DFT results

Task: estimate the r2SCAN on r2SCAN+rVV10 geometries result for a free-standing (001) film of 6 cation layers cut from antipolar orthorhombic (Pbca) HfO2 (indexed on a 10.0 × 5.2 × 5.0 Å cell, at +1.5% biaxial strain, bare) (remark: not checked against measurements).
Answer: surface energy (mean of both faces, relative to the equally strained crystal) 1.94 J/m², energy relative to the bulk monoclinic (P21/c) phase without strain 603.3 meV per cation, energy of the equally strained crystal that it was cut from relative to the bulk monoclinic (P21/c) phase without strain 61.3 meV per cation and magnitude of the difference between its faces' vacuum levels 0.00 eV

Task: estimate the one-shot HSE06 on r2SCAN+rVV10 orbitals and geometries result for an isolated SnO$_{2}$(001) slab of 6 cation planes built from the α-PbO$_{2}$-like Pbcn phase (Miller indices referred to a 4.7 × 5.7 × 5.2 Å cell, clean surface) (remark: not checked against measurements).
Answer: surface energy (mean of both faces) 1.62 J/m², energy relative to the bulk rutile (P42/mnm) phase 514.7 meV per cation and energy of the crystal that it was cut from relative to the bulk rutile (P42/mnm) phase 59.5 meV per cation

Q: What does r2SCAN+rVV10 give for a free-standing (100) film of 6 cation layers cut from θ (C2/m) Al2O3 (indexed on a 11.8 × 2.9 × 5.6 Å cell, 2×1 cell, with 1 NH3 taken up on each face per 33 Å² cell) (remark: not checked against measurements)?
A: The surface energy (mean of both faces, relative to the crystal and free NH3 at 0 K) is 0.52 J/m², the energy relative to the bulk α (corundum, R-3c) phase and free NH3 at 0 K is 165.2 meV per cation, the energy of the crystal that it was cut from relative to the bulk α (corundum, R-3c) phase is 76.9 meV per cation and the energy change from the bare film (per NH3 taken up, negative if favorable) is -0.970 eV.

In experiments on Ti (phase not stated), the mean surface energy is 1.69 J/m² (solid-vapor, at the melting point).
Q: What does RPBE on rescaled PBEsol geometries give for hexagonal titanium (0001) (P6$_{3}$/mmc) (unreconstructed surface) (remark: not checked against measurements)?
A: The surface energy is 1.84 J/m².